Computed values

According to RPBE, Cu solute substituting for Ni at the edge dislocation with Burgers vector 1/2⟨110⟩ in Ni (nickel) (space group Fm-3m) (Burgers vector 1/2⟨110⟩, line along ⟨112⟩, glide plane (111), one defect per 8.7 Å of line) has a distance from Cu to its nearest atom (in the bulk) of 2.53 Å, a Löwdin charge of Cu (in the bulk) of 0.38 e and a Hirshfeld moment of Cu (in the bulk) of 0.01 μB.

According to GGA-PBEsol, Cu on Mo's site at the 1/2⟨111⟩ 71° mixed dislocation in Mo (space group Im-3m) (Burgers vector 1/2⟨111⟩, line along ⟨111⟩, glide plane (110), one defect per 8.1 Å of line) has a distance from Cu to its nearest atom (at the core) of 2.46 Å, a Löwdin charge of Cu (at the core) of 0.61 e, a distance of its best site from the core's centre of 1.3 Å and an excess Voronoi volume of its best site in the clean core of -3.4 %.

According to r²SCAN, Cu on Ga's site at the Ga core of the 90° Shockley partial in GaAs (space group F-43m) (Burgers vector 1/6⟨112⟩, line along ⟨110⟩, glide plane (111), core structure: glide set, with the double-period reconstruction, one defect per 16.0 Å of line) has a distance from Cu to its nearest atom (at the core, charge 0) of 2.32 Å, a Löwdin charge of Cu (at the core, charge 0) of 0.75 e, a distance of its best site from the core's centre (charge 0) of 3.0 Å and an excess Voronoi volume of its best site in the clean core (charge 0) of 3.8 %.

According to r²SCAN, an interstitial Cu atom in borosilicate glass with a B:Si ratio of 4:15 (charge -1, mean over cells' lowest sites) (remark: this method missed its lab check; the glass is a bond-switching model) has a distance from Cu to its nearest atom of 2.06 Å.

According to r²SCAN, an Cu atom inserted into amorphous SiO2 (charge +2, mean over cells' lowest sites) (remark: this method missed its lab check; a learned potential made the glass) has a distance from Cu to its nearest atom of 1.95 Å.

At the r²SCAN level, an extra Cu atom in amorphous sp²-bonded BN (charge +1, mean over cells' lowest sites) (remark: this method missed its lab check; the glass is a bond-switching model; the guest binds to a flaw of the glass in some cells) shows a distance from Cu to its nearest atom of 1.85 Å.

At the r²SCAN level, an extra Cu atom in phosphosilicate glass with one P to eight Si (charge 0, mean over cells' lowest sites) (remark: this method missed its lab check; the glass is a bond-switching model) shows a distance from Cu to its nearest atom of 1.86 Å.

At the r²SCAN level, an added copper atom in amorphous SiO2 with OH/Si = 1/6 (charge -1, mean over cells' lowest sites) (remark: this method missed its lab check; the glass is a bond-switching model) shows a distance from Cu to its nearest atom of 1.59 Å.

According to r²SCAN, an Cu atom inserted into amorphous MgSiO3 (charge +1, mean over cells' lowest sites) (remark: this method missed its lab check; a learned potential made the glass) has a distance from Cu to its nearest atom of 1.85 Å.

According to r²SCAN, an extra Cu atom in amorphous HfO2 (charge 0, mean over cells' lowest sites) (remark: this method missed its lab check; a learned potential made the glass; charge or spin leaves the guest in some cells) has a distance from Cu to its nearest atom of 1.96 Å.

At the r²SCAN level, an Cu atom inserted into amorphous Ga2O3 (charge +2, mean over cells' lowest sites) (remark: this method missed its lab check; a learned potential made the glass) shows a distance from Cu to its nearest atom of 1.85 Å.

At the r²SCAN level, an extra Cu atom in amorphous Sc2O3 (charge +1, mean over cells' lowest sites) (remark: this method missed its lab check; a learned potential made the glass) shows a distance from Cu to its nearest atom of 1.81 Å.

At the r²SCAN level, an Cu atom inserted into amorphous ZnSnO3 (charge -1, mean over cells' lowest sites) (remark: this method missed its lab check; a learned potential made the glass; charge or spin leaves the guest in some cells) shows a distance from Cu to its nearest atom of 1.84 Å.

At the r²SCAN level, an Cu atom inserted into amorphous GeSe (charge 0, mean over cells' lowest sites) (remark: this method missed its lab check; a learned potential made the glass; charge or spin leaves the guest in some cells; an electronic state is unsure) shows a distance from Cu to its nearest atom of 2.34 Å.

At the r²SCAN level, an Cu atom inserted into amorphous TeO2 (charge +2, mean over cells' lowest sites) (remark: this method missed its lab check; a learned potential made the glass) shows a distance from Cu to its nearest atom of 1.89 Å.

At the r²SCAN level, Cu dissolved interstitially in a-SiCN:H with 39% H (charge -1, mean over cells' lowest sites) (remark: this method missed its lab check; the glass is a bond-switching model) shows a distance from Cu to its nearest atom of 1.63 Å.

According to r²SCAN, an additional copper atom in an a-C:H matrix with 36 atomic percent hydrogen (charge -1, mean over cells' lowest sites) (remark: this method missed its lab check; the glass is a bond-switching model) has a distance from Cu to its nearest atom of 1.89 Å.

According to r²SCAN, an extra Cu atom in borophosphosilicate glass with three B and two P to 14 Si (charge +1, mean over cells' lowest sites) (remark: this method missed its lab check; the glass is a bond-switching model) has a distance from Cu to its nearest atom of 1.85 Å.

According to r²SCAN, Cu_i at the 30° Shockley partial in Ge (germanium) (space group Fd-3m) (Burgers vector 1/6⟨112⟩, line along ⟨110⟩, glide plane (111), core structure: glide set, with its core atoms paired along the line, one defect per 16.1 Å of line) has a distance from Cu to its nearest atom (in the bulk, charge +1) of 2.45 Å and a Löwdin charge of Cu (in the bulk, charge +1) of 0.83 e.

At the r²SCAN level, an Cu atom inserted into amorphous Zn2SiO4 (charge -1, mean over cells' lowest sites) (remark: this method missed its lab check; a learned potential made the glass) shows a distance from Cu to its nearest atom of 1.92 Å.

At the r²SCAN level, interstitial Cu in amorphous SiBCN containing 8% H (charge -1, mean over cells' lowest sites) (remark: this method missed its lab check; the glass is a bond-switching model; the guest binds to a flaw of the glass in some cells) shows a distance from Cu to its nearest atom of 1.93 Å.